## low-density a-InGaZnO4 (ρ = 4.75 g/cm³), H atom (of a hydroxyl; nearest O at 1.042 and 1.48 Å; its O has Zn at 2.05 Å (which has 4 O), In at 2.10 Å (5 O), Zn at 2.10 Å (4 O)) at interstitial H (charge +1; as a hydroxyl; nearest metals Zn at 2.5 Å, In at 2.6 Å, Ga at 2.6 Å, Zn at 2.6 Å and Zn at 2.8 Å)
HSE06 on r2SCAN geometries results
remark: such values missed their lab check, which had only other elements; a learned potential made the glass; includes a lasting rearrangement of the glass
quadrupole coupling C_Q of ²H: 0.114 MHz
field-gradient asymmetry η: 0.18